| crystal | space group | case | theory | result |
|---|---|---|---|---|
| Al2SSe2 | Cc, monoclinic | +1% axial strain in the [001] direction | PBEsol | strain energy E_s 0.460 meV atom⁻¹; longitudinal stress in uniaxial tension (+) or compression (−) 0.660 GPa |
| ordered MgS0.125Se0.875 | P3m1, trigonal | - | mBJ | m_e* 0.28 m_0 |
| Sn2InPd3 | P-6m2, hexagonal | - | PBEsol | near-Fermi-level density of states (DOS, window half-width ≈ 0.2 eV) 0.487 states/eV per atom |
| Ti2ZrHfN4 | R3m, rhombohedral | at a pressure of 3 GPa | r²SCAN | relative volume variation -1.056 % |